the gas-phase ligand exchange MoI4 + Al(CH3)2Cl → MoClI3 + Al(CH3)2I / collision-limit rate theory on ωB97M-V//ωB97X-D3(BJ) (remark: not checked against measurements; no saddle was found, and the real rate may be far lower) / log10 of an upper bound on the rate constant in cm³ molecule⁻¹ s⁻¹ (100 °C, high-pressure limit): -11.3 / log10 of an upper bound on the rate constant in cm³ molecule⁻¹ s⁻¹ (200 °C, high-pressure limit): -10.8 / log10 of an upper bound on the rate constant in cm³ molecule⁻¹ s⁻¹ (300 °C, high-pressure limit): -10.4 / log10 of an upper bound on the rate constant in cm³ molecule⁻¹ s⁻¹ (400 °C, high-pressure limit): -10.1
the gas-phase ligand exchange HfI4 + Al(CH3)2Cl → HfClI3 + Al(CH3)2I / collision-limit rate theory on CCSD(T)//ωB97X-D3(BJ) (remark: not checked against measurements; no saddle was found, and the real rate may be far lower) / log10 of an upper bound on the rate constant in cm³ molecule⁻¹ s⁻¹ (100 °C, high-pressure limit): -9.7 / log10 of an upper bound on the rate constant in cm³ molecule⁻¹ s⁻¹ (200 °C, high-pressure limit): -9.6 / log10 of an upper bound on the rate constant in cm³ molecule⁻¹ s⁻¹ (300 °C, high-pressure limit): -9.6 / log10 of an upper bound on the rate constant in cm³ molecule⁻¹ s⁻¹ (400 °C, high-pressure limit): -9.6
the gas-phase protolysis IrCl(CO)3 + N2H4 → Ir(NH2NH)(CO)3 + HCl / collision-limit rate theory on PBE0-D3(BJ)//ωB97X-D3(BJ) (remark: the same calculation in ωB97M-V missed its lab check on rates; no saddle was found, and the real rate may be far lower) / log10 of an upper bound on the rate constant in cm³ molecule⁻¹ s⁻¹ (100 °C, high-pressure limit): -21.1 / log10 of an upper bound on the rate constant in cm³ molecule⁻¹ s⁻¹ (200 °C, high-pressure limit): -18.7 / log10 of an upper bound on the rate constant in cm³ molecule⁻¹ s⁻¹ (300 °C, high-pressure limit): -17.1 / log10 of an upper bound on the rate constant in cm³ molecule⁻¹ s⁻¹ (400 °C, high-pressure limit): -16.0
gas-phase ligand-exchange reaction ZrF4 + BH3 → ZrHF3 + BH2F / collision-limit rate theory on PW6B95-D3(BJ)//ωB97X-D3(BJ) (remark: not checked against measurements; no saddle was found, and the real rate may be far lower) / log10 of an upper bound on the rate constant in cm³ molecule⁻¹ s⁻¹ (100 °C, high-pressure limit): -17.4 / log10 of an upper bound on the rate constant in cm³ molecule⁻¹ s⁻¹ (200 °C, high-pressure limit): -15.4 / log10 of an upper bound on the rate constant in cm³ molecule⁻¹ s⁻¹ (300 °C, high-pressure limit): -14.1 / log10 of an upper bound on the rate constant in cm³ molecule⁻¹ s⁻¹ (400 °C, high-pressure limit): -13.2
gas-phase ligand-exchange reaction In(CH3)3 + Al(C2H5)3 → In(C2H5)(CH3)2 + Al(C2H5)2(CH3) / collision-limit rate theory on ωB97M-V//ωB97X-D3(BJ) (remark: not checked against measurements; no saddle was found, and the real rate may be far lower) / log10 of an upper bound on the rate constant in cm³ molecule⁻¹ s⁻¹ (100 °C, high-pressure limit): -9.6 / log10 of an upper bound on the rate constant in cm³ molecule⁻¹ s⁻¹ (200 °C, high-pressure limit): -9.6 / log10 of an upper bound on the rate constant in cm³ molecule⁻¹ s⁻¹ (300 °C, high-pressure limit): -9.5 / log10 of an upper bound on the rate constant in cm³ molecule⁻¹ s⁻¹ (400 °C, high-pressure limit): -9.5
gas-phase ligand-exchange reaction CuCl + BH3 → CuH + BH2Cl / collision-limit rate theory on r2SCAN-D4//ωB97X-D3(BJ) (remark: not checked against measurements; no saddle was found, and the real rate may be far lower) / log10 of an upper bound on the rate constant in cm³ molecule⁻¹ s⁻¹ (100 °C, high-pressure limit): -10.3 / log10 of an upper bound on the rate constant in cm³ molecule⁻¹ s⁻¹ (200 °C, high-pressure limit): -10.0 / log10 of an upper bound on the rate constant in cm³ molecule⁻¹ s⁻¹ (300 °C, high-pressure limit): -9.9 / log10 of an upper bound on the rate constant in cm³ molecule⁻¹ s⁻¹ (400 °C, high-pressure limit): -9.7
vapor-phase conversion of MoO2I2 and SiH3 into MoO2I and SiH3I by an abstraction mechanism / collision-limit rate theory on ωB97M-V//ωB97X-D3(BJ) (remark: not checked against measurements; no saddle was found, and the real rate may be far lower) / log10 of an upper bound on the rate constant in cm³ molecule⁻¹ s⁻¹ (100 °C, high-pressure limit): -9.4 / log10 of an upper bound on the rate constant in cm³ molecule⁻¹ s⁻¹ (200 °C, high-pressure limit): -9.3 / log10 of an upper bound on the rate constant in cm³ molecule⁻¹ s⁻¹ (300 °C, high-pressure limit): -9.3 / log10 of an upper bound on the rate constant in cm³ molecule⁻¹ s⁻¹ (400 °C, high-pressure limit): -9.3
vapor-phase conversion of TiBr4 and SiCl3 into TiBr3 and SiBrCl3 by an abstraction mechanism / collision theory for hard spheres 5 Å across (remark: not checked against measurements; no saddle was found, and the real rate may be far lower; a second search found a slower path, over a saddle) / log10 of an upper bound on the rate constant in cm³ molecule⁻¹ s⁻¹ (100 °C, high-pressure limit): -9.7 / log10 of an upper bound on the rate constant in cm³ molecule⁻¹ s⁻¹ (200 °C, high-pressure limit): -9.6 / log10 of an upper bound on the rate constant in cm³ molecule⁻¹ s⁻¹ (300 °C, high-pressure limit): -9.6 / log10 of an upper bound on the rate constant in cm³ molecule⁻¹ s⁻¹ (400 °C, high-pressure limit): -9.5